Simulation summary

When LuO4Ta [Cmc21, orthorhombic] is calculated with PBEsol, the bulk modulus is 107 GPa.
We ran HSE12s+SOC on RhPt4Al5 [P4/m] (remark: doubtful) and found that its density of states within about 0.2 eV of the Fermi level is 0.237 states/eV per atom.
We ran PBEsol on YHf2B6 [P6/mmm] and found that its volume is 10.4 Å³/atom.
We ran r2SCAN+SOC on ordered Ba0.5Sr0.5LaF5 [C2, monoclinic] and found that its volume is 15.8 Å³/atom.
We ran PBEsol on ordered In0.4Ga0.2Al0.4N [R3m, rhombohedral] (remark: without LO-TO splitting) and found that its top optical phonon is 811 cm-1.
When Ag2MgS4Si [I-42m, tetragonal] is calculated with LDA, the lowest optical phonon at the zone centre (negative if imaginary) is 53.20 cm⁻¹, the mean electronic relative permittivity is 6.324, the long-wavelength refractive index (mean over directions) is 2.515 and the birefringence (extraordinary less ordinary index) is 0.137.
We ran r2SCAN on Ca2CuZn6 [P-3m1, trigonal] and found that its phonon-limited resistivity at 300 K is 27.0 μΩ cm.
We ran PBEsol on CsF7LuY [Amm2, orthorhombic] and found that its bulk modulus is 66 GPa.